Calculated properties

According to PBEsol, zinc blende gallium arsenide [F4̄3m] (at 1.5 GPa) has a computed band gap Eg of 0.57 eV. In experiments on GaAs (F-43m) at ambient pressure, the band gap is 1.43 eV (bulk).

At the revTPSS level, MgBNi₃ [Pm3̄m] shows a computed band gap Eg of 0.00 eV.

At the PBE level, β-cristobalite silica [I4̄2d] (at 2 GPa) shows a computed band gap Eg of 6.71 eV. Experimentally, SiO2 (phase not stated) at ambient pressure has a band gap of 9.0 eV (300 K).

According to GLLB-SC, RbO₃Cl [R3m] has a computed band gap Eg of 7.98 eV.

According to PBEsol, Rb₃AgBr₄ [Pm3̄m] has a computed band gap Eg of 1.41 eV.

According to GW (G0W0@PBE), zinc-blende GaP [F-43m] (at 8 GPa) has a computed band gap Eg of 2.04 eV. Experiment gives GaP (F-43m) at ambient pressure a band gap of 2.26 eV (approximate).

According to PBE, wurtzite aluminum nitride (at 20 GPa) has a computed band gap Eg of 4.90 eV. As measured, AlN (wurtzite, P63mc) at ambient pressure has a band gap of 6.0 eV (300 K).

At the BLYP+D3(BJ) level, defect chalcopyrite ZnGa2S4 [I-4] (on the lattice of CdGa2S4) shows a computed band gap Eg of 2.12 eV.